| crystal | symmetry | system | functional | remark | result |
|---|---|---|---|---|---|
| monoclinic ordered Cd0.5Zn0.5Te0.75S0.25 | #8 | - | DFT (PBEsol) | - | average distance between Te and its 4 nearest neighbours 2.708 Å; average distance between S and its 4 nearest neighbours 2.495 Å |
| orthorhombic YAsO(100) surface | #44 | 9.8 Å slab | DFT (r2SCAN) | doubtful: the cell's symmetry or starting geometry may have kept it from a lower structure | WF 3.94 eV |